At the HSE06 level, AuGaSe₂ (Pna2₁) shows a calculated smallest direct gap of 2.204 eV.
At the r2SCAN level, a molybdenum substitutional on gallium in chalcopyrite AgGaSe₂ (I4̄2d) (1 out of 10) shows a substitution energy of 2.3 eV.
According to LDA+U, a ruthenium substitutional on vanadium in AlO₄V (F4̄3m) (1 out of 4) has a net spin moment of the cell of 1 μB and a largest spin moment on one atom of 0.542 μB.
According to r2SCAN-L, a cadmium substitutional on scandium in HSSc (P6̄m2) (1 out of 8) (remark: doubtful: the moment doesn't fit the electron count, so bands are partly filled on this k-mesh) has a net spin moment of the cell of 0.630 μB and a largest spin moment on one atom of 0.052 μB.
According to HSE06, an iridium substitutional on calcium in B1 CaO (1 out of 16) has a calculated widest gap near the Fermi level of 2.723 eV, a calculated gap between filled and empty levels of 2.723 eV, a net spin moment of the cell of 1 μB and a largest spin moment on one atom of 0.788 μB. As measured, undoped CaO (Fm-3m) has a band gap of 6.9 eV (direct, optical).
At the PET-OMat-S (machine-learned potential) level, PdNi2RhO6 (R3) shows a volume of 11 Å³/atom.
At the MACE-MPA-0 (machine-learned potential) level, ordered ScSi₀.₂₅Ge₀.₇₅ (Cm) shows a volume of 19 Å³/atom.
At the MACE-MPA-0+D3(BJ) (machine-learned potential) level, ordered Hg₀.₄Zn₀.₆Se₀.₈Te₀.₂(010) surface (R3m) (film 6.3 angstroms in thickness) shows a surface energy of 0.4 J/m2.
According to r2SCAN, a neutral cobalt vacancy defect in Co₂Rh₉Zn (P4/mmm) (supercell of 48 atoms) has a mean outward shift of the defect site's first shell of neighbours of -0.016 Å and a largest shift of a host atom of 0.032 Å.
According to HSE06, ordered Hf₀.₅Zr₀.₅Sb₀.₅As₀.₅(112̄0) surface (P6̄m2) (film 7.7 angstroms in thickness) has a calculated band gap of 0.0 eV.
According to PET-OMat-S (machine-learned potential), MgNi₄P₂ (R3̄m) has an elastic constant C44 of 21.74 GPa, a Poisson's ratio (Hill average) of 0.362, a longitudinal speed of sound in a polycrystal of 5.189 km/s, a transverse speed of sound in a polycrystal of 2.414 km/s and an elastic Debye temperature of 346.5 K.
According to PBEsol, Cs₄O₄Rh(100) surface (I4/m) (film 4.3 angstroms in thickness) (remark: not the ground state) has a surface energy of 0.3 J/m2.